{"compound": "Ag3Ni2F7", "space_group": "Amm2", "method": "r2SCAN+U", "ferromagnetic stabilization energy relative to the lowest competing magnetic order [meV per magnetic atom]": -6}
{"compound": "MnSiF6", "space_group": "Fm-3m", "method": "r²SCAN", "ferromagnetic stabilization energy relative to the lowest competing magnetic order [meV per magnetic atom]": -2}
{"compound": "BaMnTc2O6", "space_group": "P42mc", "method": "r2SCAN+U", "ferromagnetic stabilization energy relative to the lowest competing magnetic order [meV per magnetic atom]": -188}
{"compound": "Fr2BeVF6", "space_group": "Pmc21", "method": "r2SCAN+U", "ferromagnetic stabilization energy relative to the lowest competing magnetic order [meV per magnetic atom]": -220.9}